DFT results

- Ag$_4$Bi (C2/m, monoclinic): r2SCAN DOS within ~0.2 eV of E$_F$ 0.257 states/eV per atom, Hill-averaged shear modulus G$_H$ 15.37 GPa, Young's modulus (Voigt–Reuss–Hill average) 43.36 GPa, VRH Poisson's ratio 0.411, isotropic aggregate V$_P$ 3.081 km/s, v$_t$ (polycrystal) 1.198 km/s
- V$_2$CAs$_2$ (R$\bar{3}$m, rhombohedral): r²SCAN+D3(BJ) (remark: doubtful: the average over energy may be far from the value at the Fermi level itself, and can even change the other way) DOS within ~0.2 eV of E$_F$ 0.639 states/eV per atom
- AuGaSTe (P3m1, trigonal), keeping the InGaSTe lattice: SG4 DOS within ~0.2 eV of E$_F$ 0.386 states/eV per atom
- MoFe$_7$ (P$\bar{6}$m2, hexagonal): PBEsol (remark: doubtful) DOS within ~0.2 eV of E$_F$ 1.045 states/eV per atom, largest local spin magnetic moment μ$_{spin}$ 1.109 Bohr magnetons
- TlGa$_2$ (I4/mmm, tetragonal): SCAN DOS within ~0.2 eV of E$_F$ 0.433 states/eV per atom, avg. Fermi velocity v$_F$ 11.55 10⁵ m/s
- V$_2$Mn$_4$GeSi (P4/mmm, tetragonal): PBEsol DOS within ~0.2 eV of E$_F$ 0.857 states/eV per atom, Hill-averaged shear modulus G$_H$ 121.0 GPa, Young's modulus (Voigt–Reuss–Hill average) 313.1 GPa, elastic stiffness constant C$_{11}$ 410.4 GPa, elastic stiffness constant C$_{12}$ 157.5 GPa, elastic stiffness constant C$_{13}$ 176.1 GPa
- ZrTi3Bi2P2 (P3m1): LDA DOS within ~0.2 eV of E$_F$ 0.385 states/eV per atom, Hill-averaged shear modulus G$_H$ 70.23 GPa, Young's modulus (Voigt–Reuss–Hill average) 176.8 GPa, elastic stiffness constant C$_{11}$ 187.2 GPa, elastic stiffness constant C$_{12}$ 81.65 GPa, elastic stiffness constant C$_{13}$ 93.21 GPa
- NbV$_4$Co (F$\bar{4}$3m, cubic): r2SCAN DOS within ~0.2 eV of E$_F$ 0.783 states/eV per atom, electron spin polarization in an energy window around E$_F$ 16.30 %, largest local spin magnetic moment μ$_{spin}$ 1.964 Bohr magnetons